Simulation summary

Formula  Symmetry  System  Functional  Remark  Result
reaction Si2Cl6* → SiCl2SiCl3* + Cl* on Si-terminated CoSi2(111) precovered with 0.7 iPr-dad per nm²  -  1.49 nm² cell, iPr-dad: 1,4-diisopropyl-1,4-diazabutadiene  optB88-vdW//rev-vdW-DF2  the same calculation in rev-vdW-DF2 missed its lab check on clean surfaces' barriers; the clean surface's cell may differ in width  transition-state energy relative to that on the clean surface, both referenced to the gas phase -0.31 eV
α-germanium  -  point defect Te_Ge, neutral defects at 1e20 cm⁻³  HSE06 (partly with r²SCAN force constants) + T-matrix and Boltzmann transport  the same calculation in r2SCAN missed its lab check; from a small supercell, whose images affect the defect strongly; the force constants are rough  mean inverse phonon lifetime at 0.5 THz from defect-induced force-constant changes alone 0.076 ns⁻¹; mean inverse phonon lifetime at 1 THz from defect-induced force-constant changes alone 1.4 ns⁻¹; mean inverse phonon lifetime at 1.5 THz from defect-induced force-constant changes alone 10 ns⁻¹; mean inverse phonon lifetime at 2 THz from defect-induced force-constant changes alone 50 ns⁻¹; mean inverse phonon lifetime at 3 THz from defect-induced force-constant changes alone 29 ns⁻¹; mean inverse phonon lifetime at 4 THz from defect-induced force-constant changes alone 14 ns⁻¹
a-InGaZnO (In:Ga:Zn = 1:4:1)  -  Ga atom (bonded to 4 O; 2.43 Å from the defect) at an O vacancy (charge 0; the missing O was bonded to 3 Ga; nearest metals Ga at 1.4 Å, Ga at 1.7 Å, Ga at 2.4 Å, Ga at 3.5 Å and In at 3.6 Å)  r²SCAN  not checked against measurements; a learned potential made the glass; with the core hole its sign may differ  initial-state ΔBE(Ga 1s) vs. the Ga mean in the defect-free film 0.18 eV; initial-state chemical shift of the Ga 1s XPS binding energy from the same atom's defect-free value 0.34 eV
electron-impact dissociative ionization of gaseous Mn(OH)(acac) to Mn(OH)⁺ and neutral acac, with 2 electrons leaving  -  acac: acetylacetonato  PBE0-D3(BJ)//ωB97X-D3(BJ)  not checked against measurements  thermodynamic threshold (T = 0 K) 11.82 eV
SiN:H (Si-rich, amorphous, H content 13 at.%, model Si52N56H16)  -  reaction Si-Si + NH3 → Si-NH2 + H-Si of one molecule with one Si-Si bond, at one 2.36 Å bond picked as typical, with the attacked Si bonded to 1 H, 2 N and 1 Si, and the leaving Si to 3 N and 1 Si at angles of 104°, 107° and 116° to the bond, at the transition state  r²SCAN+rVV10  the glass is a bond-switching model  net Bader charge of the silicon atom under attack 3.02 e; atoms-in-molecules (AIM) net charge of the leaving silicon 2.00 e; Bader charge on the N atom of the molecule -1.60 e; transferred-H Bader charge 0.26 e
bare α-Al2O3(0001)  -  recoil ejection of Al from the surface, kick 50° from the outward normal at a random open azimuth to the outermost Al, which has 3 Al-O bonds to the surface, 1.37 nm² cell at 0 K, single trajectory after a 24.06 eV recoil  r²SCAN molecular dynamics  -  force on Al at 57.26 fs (positive back toward the surface) 1.18 eV/Å; force on Al at 70.93 fs (positive back toward the surface) 0.47 eV/Å
Al on the Ni site at the (111) twin boundary in MnP-type NiSi  -  2.63 at/nm² of solute  r²SCAN  the solute changed the boundary's structure  d_min(Al-Ni) 2.40 Å; d_min(Al-Si) 2.50 Å; increase in normal expansion over the pure, solute-free grain boundary 0.16 Å
rutile (titanium dioxide)  -  point defect Ni_Ti, charge -1, spin 1/2, about C2h symmetry, nucleus: Ni with 6 O at 1.91 to 2.05 Å, part of the defect and with the most spin  DD-PBE0 on HSE06 geometries  transition-metal guests' couplings missed their lab check; the orbital term is left out, and may be large  axial nickel-61 hyperfine coupling constant b (convention A∥ = a + 2b) -71.0 MHz
rhombohedral yttrium oxyfluoride  -  point defect Se_O  r²SCAN  -  unpaired electron count at charge +6 0.0; unpaired electron count at charge +4 0.0; unpaired electron count at charge +2 0.0; unpaired electron count at charge 0 0.0; unpaired electron count at charge -1 1; unpaired electron count at charge -2 0.0
surface reaction CH3OH_ads → CH3O_ads + H_ads on Ru(0001) with 2.9 × 10¹⁴ cm⁻² of preadsorbed PF3  -  slab cell with a surface area of 1.02 nm²  optB88-vdW//rev-vdW-DF2  the same calculation in rev-vdW-DF2 missed its lab check on clean surfaces' barriers; any barrier to entering the layer is left out  transition-state energy referenced to the vapour-phase reactant -0.02 eV
BAs  F-43m  in hydrostatic tension  r²SCAN  -  lowest acoustic tensor eigenvalue ρv² at 12% average linear strain 51.4 GPa
hydroxylated monoclinic ZrO2(001) surface (7.5 bridging OH/nm²)  -  Hf atom (in C7H12HfNO; bonded to O, N and 5 C, and to 3 O of the surface) of the adsorbed product of the step O-Hf(C5H5)(NMe2)2* + H2O → O-Hf(C5H5)(NMe2)(OH)* + HNMe2 (earlier: HfCp(NMe2)3 binds at O-H and loses NMe2 as HNMe2), surface coverage 0.93 nm⁻²  HSE06 ΔSCF on r²SCAN+rVV10 geometries  its lab check passed, but had no case like this; its calibration, in a metal, may not carry over; the product may have lower forms; less sure for a transition metal in a compound  Hf 4f7/2 core ionization energy (relative to the vacuum level of the surface with no adsorbate, calibrated using one experimental peak) 21.43 eV
amorphous In-Ga-Zn oxide (In:Ga:Zn = 2:1:3)  -  H atom (neighbours Zn at 1.66 Å (which has 3 O), Zn at 1.72 Å (3 O); nearest O at 2.77 and 2.97 Å) at an O vacancy holding one H (charge +1; as H on metal; the missing O was bonded to 1 Ga and 3 Zn; nearest metals Zn at 1.8 Å, Zn at 2.0 Å, Zn at 2.3 Å, Ga at 2.9 Å and Zn at 3.4 Å)  LAK on r²SCAN geometries  such values missed their lab check, which had only other elements; a learned potential made the glass  ²H quadrupole coupling C_Q (eQV_zz/h) 0.049 MHz; quadrupolar asymmetry parameter η_Q 0.84
single Nb adatom on free-standing graphene containing a reconstructed V2(555-777) divacancy  -  -  RPBE on r²SCAN+rVV10 geometries  not checked against measurements  trans-sheet penetration energy barrier measured from the as-landed position 3.30 eV
CH3CHNCH3 adsorbed on the (100) facet of NiAl with Al as the terminating layer  -  -  detailed balance with unit sticking on optB88-vdW//rev-vdW-DF2  the same calculation in rev-vdW-DF2 missed its lab check on binding energies  log10 of the desorption rate constant in s⁻¹ at 200 °C -8.3; log10 of the desorption rate constant in s⁻¹ at 300 °C -3.7; log10 of the desorption rate constant in s⁻¹ at 400 °C -0.5
amorphous In-Ga-Zn oxide (In:Ga:Zn = 1:3:6)  -  O atom (bonded to 2 Ga and 2 Zn; 3.03 Å from the defect) at an O vacancy (charge 0; the missing O was bonded to 2 Ga and 2 Zn; nearest metals Ga at 1.5 Å, Zn at 1.6 Å, Zn at 2.3 Å, Ga at 2.7 Å and Ga at 3.5 Å)  r²SCAN  such values missed their lab check; a learned potential made the glass  oxygen-17 quadrupolar coupling C_Q -2.45 MHz; quadrupolar asymmetry parameter η_Q 0.34
in-diffusion of H at ferromagnetic Ni(100)  -  1.8 × 10¹⁴ H atoms/cm², from the preferred subsurface site in the top 2.15 Å to the preferred site 2.15–4.3 Å deep, tunneling not included  RPBE + harmonic transition-state theory on rescaled rev-vdW-DF2 geometries and vibrations  the same calculation in rev-vdW-DF2 missed its lab check  log10 of the rate coefficient in 1/s at 200 °C 8.9; log10 of the rate coefficient in 1/s at 300 °C 9.6; log10 of the rate coefficient in 1/s at 400 °C 10.1
gaseous IrH  -  name: iridium monohydride  binary-encounter-Bethe (BEB) theory on G0W0 levels//ωB97X-D3(BJ)  not checked against measurements  maximum total electron ionization cross section σ_max 8.66 Å²; energy of the electron-impact ionisation cross-section maximum 63 eV
Si(C9H6NO)(OH)4⁻ (aq)  -  trigonal bipyramidal, singlet, ligand bound by 1 phenolic O; ligand, in any protonation state: 8-hydroxyquinolinate  B3LYP-D4/C-PCM with no outer waters  -  r(O–H) for the most positive H 0.967 Å; zero-point energy 493.1 kJ mol⁻¹; silicon coordination number (CN) 5
tetragonal (P42/nmc) HfO2 with Gd on 6.25% of the cation sites and compensating vacancies on 1.56% of the O sites  -  clamped to the polar phase's (111) plane at +2% biaxial strain, in its own lowest orientation, one quasi-random Hf30Gd2O63 cell  r²SCAN+rVV10  this method missed its lab check; the tetragonal cell is distorted, and is tetragonal only on average  energy above the polar Pca2_1 film 10.9 meV per formula unit
third transition state in the aqueous cleavage of the Si-O bond of Si(OSiH3)2(OH)-OH (a cluster model of SiO2) by HF with H3PO4  -  3 further explicit waters, etchant at 1 mol/L, its parts already together, associative path; at this point: Si-O breaks  ωB97M-V/SMD//B3LYP-D4  -  WBI(Si–O_leaving) 0.21; IAO partial charge of the central Si 1.95 e; IAO charge on the leaving O -0.74 e
a-InGaZnO (In:Ga:Zn = 2:3:1)  -  O atom (bonded to 2 In and 2 Ga; 2.94 Å from the defect) at an O vacancy (charge +2; the missing O was bonded to 2 In and 2 Ga; nearest metals Ga at 2.2 Å, In at 2.4 Å, In at 2.5 Å, Ga at 3.0 Å and Ga at 3.3 Å)  r²SCAN  such values missed their lab check; a learned potential made the glass  oxygen-17 quadrupolar coupling C_Q -1.85 MHz; quadrupolar asymmetry parameter η_Q 0.68
reaction ZrCp2* → Zr(Cp)* + (Cp)* on Al-terminated D023-ZrAl3(110)  -  -  harmonic transition-state theory on RPBE//rev-vdW-DF2  the saddle is mainly another motion than the bond's breaking  log10 of the rate constant of the forward reaction in s⁻¹ at 200 °C 12.6; log10 of the rate constant of the forward reaction in s⁻¹ at 300 °C 12.7; log10 of the rate constant of the forward reaction in s⁻¹ at 400 °C 12.7; log10 of the site-normalized backward rate constant in s⁻¹ at unit coverages, 300 °C 5.3
Al(N(CH3)2)2(EtCp)_ads → Al(N(CH3)2)(EtCp)_ads + N(CH3)2_ads on the Al/Ru-terminated RuAl (110) surface  -  -  RPBE//rev-vdW-DF2  an adsorbate's ring lies on the surface, and has nearly left its metal  intrinsic activation energy of the surface step, from the adsorbed reactant 1.24 eV
wurtzite aluminum nitride  P63mc  Mg_Al-B_Al complex, charge +1, spin 1, about Cs symmetry, nucleus: Al with 4 N at 1.86 to 1.90 Å, 1.9 Å from the atom with the most spin, mean of 2 alike  PBEsol on HSE06 geometries  the isotropic part lacks core polarization  ²⁷Al Fermi contact coupling A_iso -11.9 MHz; ²⁷Al anisotropic hyperfine constant b (A∥ = a + 2b) 0.63 MHz
gaseous Hf(MeCp)(NMe2)2  -  name: bis(dimethylamido)(methylcyclopentadienyl)hafnium  G0W0@ωB97X-D3(BJ)//ωB97X-D3(BJ)  not checked against measurements  ionization energy of occupied level 19, counted from the highest, degenerate levels grouped 19.6 eV; ionization energy of occupied level 20, counted from the highest, degenerate levels grouped 21.3 eV; ionization energy of occupied level 21, counted from the highest, degenerate levels grouped 22.4 eV; ionization energy of occupied level 22, counted from the highest, degenerate levels grouped 23.8 eV; ionization energy of occupied level 23, counted from the highest, degenerate levels grouped 26.7 eV; ionization energy of occupied level 24, counted from the highest, degenerate levels grouped 26.9 eV
rhodium  Fm-3m  randomly distributed substitutional Ge on Rh sites, 2.9 defects per 100 lattice sites  GGA-PBEsol  -  electronic density of states at the Fermi energy, N(E_F) 1.2 states/(eV atom)
reaction of H3O⁺(aq) with the SiCN model cluster SiF3-NHSi(CH3)3 that hydrolyzes the Si–N bond  -  plus 3 explicit H2O, etchant conc. 1 M, proceeding associatively  LC-ωPBE-D3(BJ)/SMD//B3LYP-D4  this method missed its lab check; in ωB97M-V/SMD it lies below a neighboring minimum, so is no barrier from that side; probably too high, as the hydronium must stay beside the bond  ΔG‡(TS1) vs. separated reactants (Si–O formation, 25 °C) 51.7 kJ mol⁻¹; TS2 free energy referenced to the free reactants (H-transfer step, T = 25 °C) 45.1 kJ mol⁻¹
(100) surface of HfF4  -  ligand transfer F* + AlCl3 → Cl* + AlFCl2, which hands Cl to a top Hf atom (originally bonded to 6 F), 1.52 nm² slab cell  ωB97M-V//r²SCAN+rVV10  not checked against measurements  initial-state adsorption energy E_ads (negative values indicate binding) -1.79 eV; energy of reaction between the separated reactants and the separated products 0.00 eV; reaction energy with products still adsorbed, relative to the separated reactants -2.00 eV; ΔE_des of the gaseous product 1.99 eV
a free-standing (100) film of 6 cation layers cut from polar orthorhombic (Pca21) Hf0.5Zr0.5O2  -  polar axis c, Hf and Zr in alternate planes, 1×2 cell, bare, doped with 1 Y for Hf and 1 interstitial H per 51 Å² cell, dopants in the second cation layer at the face with the lower vacuum level before doping  LDA on r²SCAN+rVV10 geometries  not checked against measurements; includes a move of the H to the surface  incorporation energy of Y from bixbyite Y2O3 and H2O, with monoclinic HfO2 as by-product -1.172 eV per Y; change in vacuum level difference upon doping (initially higher-E_vac face minus initially lower-E_vac face) 1.45 eV
4H-silicon carbide  -  point defect Ir_Si, 4H polytype, charge -1, spin 1, on the hexagonal site of Si, about Cs symmetry, nucleus: Si with 4 C at 1.85 to 1.90 Å, 3.08 Å from the atom with the most spin, mean of 2 alike  r²SCAN on HSE06 geometries  the ground state is unsure; the isotropic part lacks core polarization  Fermi-contact hyperfine coupling a for silicon-29 -11.5 MHz; silicon-29 dipolar hyperfine coupling constant (A∥ − A_iso)/2 -0.52 MHz
regular Si-Si bond with added H and OH near the interface of SiO2 on Si(001) (model 3)  -  in the silicon, 1.6 Å away from interface 1  r²SCAN  one site in one model; one charge is only metastable; a lower structure may be missing; its depth differs with its charge; the same calculation in HSE06 missed its lab check  +2/0 trap level above the silicon valence band edge -0.23 eV